First-principles data

ordered PbS0.5Se0.25Te0.25 in No. 166, R-3m order with 40% unlike pairs; HSE06; calculated bandgap energy: 0.94 eV
Al2Cu intermetallic in No. 164; LDA; calculated bandgap energy: 0.00 eV; vs measured: Al2Cu (Al2Cu type, I4/mcm): band gap = 0 eV (a metal, no gap)
Ni2Pt2Al5Si3 (nickel platinum aluminum silicide) in No. 42; PBEsol; calculated bandgap energy: 0.00 eV
Pb2Sn2SeS3 in Cmmm, +1% uniaxial strain along [001]; HSE06; calculated bandgap energy: 0.00 eV
Fe2V2O7 (iron vanadium oxide) in No. 15; HSE06 (remark: doubtful); calculated bandgap energy: 1.08 eV
Cu3AuS2 (copper gold sulfide) in No. 155, +1.5% uniaxial strain along [0001]; N12-SX; calculated bandgap energy: 1.98 eV
KZn4P3 (potassium zinc phosphide) in No. 166; PBEsol+D3(BJ); calculated bandgap energy: 0.25 eV
ZrRu3N4 (zirconium ruthenium nitride) in No. 65, at 12 GPa; rev-vdW-DF2; calculated bandgap energy: 0.00 eV